Calculated properties

When MgYPdGa (space group F-43m) is calculated with LDA, the volume is 18 Å³ per atom. When Ti5TaAl2C4 (space group P-3m1) is calculated with PBEsol, the elastic constant C33 is 297.8 GPa, the elastic constant C44 is 134.2 GPa, the Poisson's ratio (Hill average) is 0.200, the longitudinal speed of sound in a polycrystal is 7.780 km/s, the transverse speed of sound in a polycrystal is 4.767 km/s and the elastic Debye temperature is 673.5 K. We ran TPSS on LaAlSeS (space group Pm) (remark: doubtful) and found that its hole mass (harmonic mean over directions) is 0.537 m_e. We ran PBEsol on K2AuBr2Cl2 (space group Cmmm) (biaxially strained by -1.5% in the (001) plane, cell otherwise fixed) and found that its density of states within about 0.2 eV of the Fermi level is 0.394 states/eV per atom, its energy relative to the unstrained cell is 1.476 meV/atom and its mean in-plane stress, positive in tension is -0.590 GPa.